Simulation summary

When lone yttrium adatom on suspended monolayer 1H-MoSe2 with one Mo and three of its coordinating Se atoms missing, cut from the upper surface is calculated with r²SCAN+rVV10 (remark: not checked against measurements; assumes that the spin changes freely; leaving the opening costs more), the crossing barrier from the upper face to the lower face, with the landed adatom as initial state is 0.67 eV, the bottom-to-top penetration barrier (Eb) from the as-landed adsorbed state is 0.35 eV and the permeation barrier across the sheet, referenced to the lowest-energy site is 0.73 eV.
When the band of the N-H stretch of hydrogen-bonded NH bonded to two Si (one mode per cell) at the reacting site after the step N-H* + SiPh(OMe)3 → N-SiPh(OMe)2* + MeOH on β-Si3N4(0001) surface terminated with 6.0 NH2 and 6.0 NH per nm² (in-plane cell area of 1.5 nm²) is calculated with r²SCAN+rVV10 (remark: the product may have lower forms), the average bond length for the stretching mode is 1.030 Å, the bond-parallel Cartesian force constant k∥ between the two bonded atoms is 34.6 eV/Å² and the H···N H-bond distance is 1.94 Å.